Simulation summary

Formula & Space group & Case & Method & Remark & Result \\
\hline
Si-substituted GaP (F-43m, 3.12% Si occupancy on the Ga site, 7.7×10²⁰ cm⁻³) & - & non-SOC calculation, ordered array of neutral impurities, host at its undoped r2SCAN lattice constants & LAK on r2SCAN geometries & the same calculation in HSE06 missed its lab check & calculated change in the band gap on doping (between the host-like band edges) -0.058 eV \\
amorphous phase of Ru₂₄Ta₃₆N₄₀ & - & amorphized by a melt-quench cycle & PBEsol & not fully relaxed; a learned potential made the glass & density of states at the Fermi level 0.40 states/(eV atom) \\
indium zinc oxide (amorphous, 2 In per 1 Zn) & - & In atom (bonded to 6 O; 3.47 Å from the defect) at interstitial H (charge -1; as H on metal; nearest metals In at 1.8 Å, In at 2.0 Å, Zn at 2.9 Å, Zn at 3.1 Å and In at 3.4 Å) & r²SCAN & such values missed their lab check, which had only other elements; a learned potential made the glass; usually not the lowest form at this charge; the sign means little, as η is near 1 & quadrupole coupling C_Q of ¹¹⁵In -215 MHz; field-gradient asymmetry η 0.99 \\
bare (001) surface of the monoclinic polymorph of HfO₂ & - & ordered monolayer of the carboxylic acid C8H8O2 (R-COOH → RCOO* + H*, R = benzyl, H* on a surface anion), 2-molecule cell, 2.53 molecules/nm² & rev-vdW-DF2 & not checked against measurements; the surface may rebuild to a lower form; includes a rearrangement of the surface & reaction energy per molecule (from the uncoated surface and the gas, negative if favourable) -3.06 eV; reaction energy per area (from the uncoated surface and the gas, negative if favourable) -7.7 eV/nm² \\
one titanium atom on an unsupported 1H-phase MoTe₂ monolayer with one tellurium vacancy on the upper side & - & deposited from above, final relaxed position, 62 atoms in the periodic sheet & r2SCAN+rVV10 & - & highest filled level relative to the vacuum (on the atom's side) -4.84 eV; lowest empty level relative to the vacuum (on the atom's side) -3.80 eV \\
bare β-Si₃N₄(101̄0) slab & - & etch step CCl4(g) → CCl3 (near the surface, with no covalent bond to it) + Cl (on 1 Si), with the surface's N-Si and N-Si parted (CCl4 breaking its C-Cl bond), computational cell spanning 1.32 nm² in the surface plane & r2SCAN+rVV10 & not checked against measurements; a lower product lies off this path & reaction energy (from the separated reactants to the product) -2.38 eV \\
interstitial F near the interface of amorphous SiO2 on amorphous InGaZnO4 & - & 1.7 Å into the amorphous InGaZnO4 from interface 2, bonded to 1 Ga + 1 Zn at charge +1, bonded to 1 In + 1 Zn at charge -1 & HISS & one site in one model; includes a wider rearrangement of the stack; involves a charge at which the stack's own anions bond to each other; the defect moves or rebonds away from this site; its depth differs with its charge; the same calculation in HSE06 missed its lab check & transition level above valence band of amorphous InGaZnO4 (+1/-1) 1.40 eV \\
WC & P-6m2 & WC-type structure, under a constant hydrostatic tension of 2 GPa, in tension along [0001], other stresses relaxed, stress and strain counted from the hydrostatic state & r²SCAN & past the first instability in r2SCAN & strain enthalpy (at 12.5% tensile strain) 370.9 meV/atom; strain enthalpy (at 15% tensile strain) 508.4 meV/atom; strain enthalpy (at 17.5% tensile strain) 658.6 meV/atom; strain enthalpy (at 20% tensile strain) 818.1 meV/atom; strain enthalpy (at 22.5% tensile strain) 982.9 meV/atom; strain enthalpy (at 25% tensile strain) 1149.7 meV/atom \\
amorphous In-Ga-Zn oxide (In:Ga:Zn = 3:2:1) & - & Zn atom (bonded to 4 O; 3.82 Å from the defect) at an O vacancy (charge 0; the missing O was bonded to 1 In, 1 Ga and 1 Zn; nearest metals Zn at 1.5 Å, Ga at 1.7 Å, In at 2.5 Å, In at 3.1 Å and Ga at 3.4 Å) & HSE06 on r2SCAN geometries & such values missed their lab check; a learned potential made the glass & quadrupole coupling C_Q of ⁶⁷Zn -23.9 MHz \\
step Ti(CH₃)Cl₃(ad) + Si(ad) → Ti(CH₃)Cl₂(ad) + SiCl(ad) on the Si/Ti termination of Ti₅Si₃(0001) & - & - & harmonic transition-state theory on rev-vdW-DF2 & this method missed its lab check on barriers; the program warned about an electronic state; the barrier may be too low, as DFT didn't follow the whole path & log10 of the forward rate constant in s⁻¹ (200 °C, per site at unit coverages) 4.8; log10 of the forward rate constant in s⁻¹ (300 °C, per site at unit coverages) 6.2; log10 of the forward rate constant in s⁻¹ (400 °C, per site at unit coverages) 7.2; log10 of the backward rate constant in s⁻¹ (300 °C, per site at unit coverages) 1.2 \\
ceria (cerium dioxide) & Fm3̄m, cubic & Hf incorporated on the Ce sublattice (Hf_Ce) & HSE06 & - & lowest stable charge 0.00 e \\
NO adsorbed on a Ru(0001) slab already carrying 3.1 Me-amd per nm² & - & 1.59 nm² cell, Me-amd: N,N'-dimethylacetamidinate & rev-vdW-DF2 & this method missed its lab check on clean surfaces; the layer rearranges into a higher form than its reference, and a lower one may exist; the clean surface's cell may differ in width & change in adsorption energy from the clean surface (positive if weaker) -0.22 eV \\
tungsten disulfide (WS₂) & - & S recoil, 2H polytype, bonded to 3 W, 150-atom supercell at 0 K, r2SCAN+rVV10 lattice, recoil along [0.8 -1 0.2 -0.14], 60° off a bond direction, passing 1.4 Å from the S atom 2.8 Å ahead, single trajectory at 14.3 eV recoil & HSE06 on r2SCAN geometries & not checked against measurements & potential energy over the perfect crystal's (at the trajectory's highest frame) 11.82 eV \\
H interstitial in amorphous In-Ga-Zn-O (In:Ga:Zn = 3:1:2) & - & averaged across samples & HSE06 + transition-state theory with r2SCAN prefactors & a learned potential made the glass; the activation energy is too high, to judge by measurements & log10 of the defect's diffusivity in cm²/s (at 100 °C, Fermi level at the conduction band minimum, with trapping at charge -1) -17.6 \\
the gas-phase dissociation MoO2Cl2(thf)⁻ (in loosely held pieces) → MoOCl2(thf)⁻ (as loosely held pieces) + O & - & thf: tetrahydrofuran & ωB97M-V//ωB97X-D3(BJ) & not checked against measurements & dissociation energy at 0 K 6.36 eV \\
an O vacancy near the interface of orthorhombic Hf0.5Zr0.5O2(100) on amorphous Al2O3 & - & 0.1 Å into the orthorhombic Hf0.5Zr0.5O2 from interface 2, at a site bonded to 1 Al + 1 Hf + 1 Zr & HSE06 & one site in one model; a metastable level; this method missed its lab check; includes rebonding & vertical level above valence band of orthorhombic Hf0.5Zr0.5O2 (charge +1 to +2) 2.74 eV; relaxation energy after the vertical transition (charge +1 to +2) 1.89 eV; mass-weighted displacement ΔQ between the charge states (+2/+1) 5.0 amu^½ Å \\
TiSi₂(001) (Strukturbericht C54, clean surface) & - & Ta atom (bonded to 4 N, and to 2 Si of the surface) of intact adsorbed Ta(NtBu)(NEt2)3, θ = 0.64 nm⁻² & r2SCAN+rVV10 & the thin slab distorts; the surface is metastable, as it has a lower form; partly dissociated, with a bond stretched by over 18%; at best metastable, as a reacted form is lower; a bond of the surface opens & shortest bond length Ta-N 1.79 Å; longest bond length Ta-N 2.40 Å; shortest bond length Ta-Si (to the surface) 2.78 Å; longest bond length Ta-Si (to the surface) 2.89 Å; height above the adsorbate-free surface's top heavy atom 2.4 Å \\
Si₀.₅Ge₀.₅(100)-(2×1) at 1 ML H coverage (one H on each dimer atom) & - & band of the C-C stretch of CH3 bonded to C (mixed with the N-C stretch of CH2 bonded to C and N; the lower in wavenumber of 2 such; 2 modes per cell) at the reacting site after the step Si-H* + Hf(NEtMe)4 → Si-Hf(NEtMe)3* + HNEtMe, cell covering 1.2 square nanometres & r2SCAN+rVV10 & one random arrangement of the alloy; the product may have lower forms & mean length of the stretching bonds 1.526 Å; Cartesian force constant between the bond's two atoms (along the bond) 17.4 eV/Å²; share of the named motion in the band 32 % \\
Li_i in amorphous ZrB₂ & - & initially placed in the largest voids and relaxed, averaged over sites & r²SCAN & not checked against measurements; a learned potential made the glass & solution energy (against bulk Li) 0.31 eV \\
indium zinc oxide (amorphous, 1 In per 2 Zn) & - & O atom (bonded to 1 In and 3 Zn; 2.78 Å from the defect) at interstitial H (charge -1; as H on metal; nearest metals In at 1.8 Å, Zn at 1.9 Å, Zn at 2.1 Å, In at 2.9 Å and In at 2.9 Å) & r²SCAN & such values missed their lab check; a learned potential made the glass; usually not the lowest form at this charge & quadrupole coupling C_Q of ¹⁷O 4.53 MHz; field-gradient asymmetry η 0.40 \\
the transition state of the gas-phase protolysis Mo(OH)3Cl2 + H2O → Mo(OH)4Cl + HCl & - & doublet path & ωB97X-D3(BJ) & - & magnitude of the imaginary frequency 369 cm-1; total Hirshfeld charge on the first reactant's atoms 0.03 e; net spin population on the first reactant's atoms 0.98 \\
free-standing slab model of the anatase (I41/amd) TiO₂ (100) surface containing 8 cation layers & - & 2×1 periodicity, peroxide formed by adding 3 O to each face per 72 Å² cell & r2SCAN on r2SCAN+rVV10 geometries & not checked against measurements; these methods wrongly put other TiO2 phases below rutile & energy relative to the bulk rutile (P42/mnm) phase and free O2 at 0 K 321.0 meV per cation; energy of the crystal that it was cut from relative to the bulk rutile (P42/mnm) phase -42.5 meV per cation \\
rhombohedral bismuth telluride & - & H incorporated on the Te sublattice (H_Te), at the 6c lattice site, which has 3 bismuth and 2 tellurium atoms as neighbours (mean distance 3.36 Å) & r2SCAN+rVV10 with HSE06 band edges & this method missed its lab check on levels & zero phonon line (electron capture at charge -2) 0.68 eV; relaxation energy (electron capture at charge -2) 0.72 eV \\
the reaction SiClF3* → SiClF2* + F* on Si-terminated ZrSi2(021) (axes c < a < b) & - & - & optB88-vdW//rev-vdW-DF2 & the same calculation in rev-vdW-DF2 missed its lab check; the saddle is mainly another motion than the bond's breaking & activation barrier from the adsorbed reactant 0.35 eV; energy of the transition state relative to the gas-phase reactant 0.02 eV \\